First-principles data

According to r2SCAN, K2VTe3O12 in R-3m has a Curie–Weiss temperature of -11 K.